Calculated properties

1. the first transition state in the aqueous cleavage of the Ge-Ge bond of GeH(SiH3)2-GeH3 (a cluster model of SiGe) by water, 3 further explicit waters, in pure water, direct path with no adduct; at this point: Ge-O forms and Ge-Ge breaks: ωB97M-V/SMD//B3LYP-D4 Wiberg bond index of the Ge–Ge bond to the leaving group 0.36, net atomic charge of the germanium centre from intrinsic atomic orbitals 0.36 e, partial charge on the leaving germanium from intrinsic atomic orbital analysis -0.23 e, Wiberg index of the developing Ge···O bond 0.47